DFT results

CsInBr3 (space group R-3), neutral In interstitial, 30-atom cell, from the pure elements
functional: HSE06
remark: doubtful: it includes the strain energy of another functional's geometry
formation energy: 1.3 eV

Sc3Ir2Zn (space group P4/mmm, #123)
functional: r2SCAN
lattice parameter along the a axis: 3.204 Å
lattice constant c: 10.03 Å
calculated density: 9.429 g/cm3
average nearest-neighbor distance ⟨dNN⟩: 2.792 Å
smallest interatomic separation: 2.769 Å

LaZr2Ir2 (space group I4/mmm), (100) surface, 9.0 Å film
functional: optB88-vdW
work function φ: 3.8 eV

Mg7ZnO8 (space group Cm, #8), point defect O_i^×, 32-atom simulation cell, with respect to the elemental phases
functional: HSE06
formation energy: 1.6 eV

(100) Ba2InTe4 surface (space group P21/m, #11), d_slab = 7.8 Å
functional: PBEsol
remark: doubtful
work function φ: 4.3 eV

Mg2TaPt3 (space group P4/mmm, #123)
functional: MACE-MPA-0 (machine-learned potential)
min. optical phonon freq. at Γ (imag. as negative): 58.20 1/cm

(100) Cd5S3Se2 surface (space group Immm, #71), d_slab = 7.7 Å
functional: PBEsol
valence band maximum below the vacuum level: 5.1 eV

GeSi2 (space group Fmmm, #69), point defect As_Ge (next to 2 Ge and 2 Si), 1 in every 12 substituted
functional: vdW-DF2
calculated energy gap between occupied and unoccupied states: 0.000 eV

GeGaSbSe (space group P3m1, #156), 2D form, 2L
functional: HSE06+D3
remark: doubtful
E_vac − E_CBM: 4.2 eV

(11-20) Nb3V4Sn2 surface (space group P-3m1, #164), d_slab = 9.0 Å
functional: r2SCAN
work function φ: 4.3 eV

D024 TiPt3 (space group P63/mmc, #194), point defect Re_Pt (site 1 of 2), 1 in every 24 substituted
functional: HSE12
remark: doubtful: the average over energy may be far from the value at the Fermi level itself, and can even change the other way
DOS within ~0.4 eV of EF: 0.263 states/eV per atom

PdAuIn2, (110) surface slab, thickness ~12 Å, Cu replacing the outermost In atoms
functional: HISS
remark: doubtful
work function φ: 4.7 eV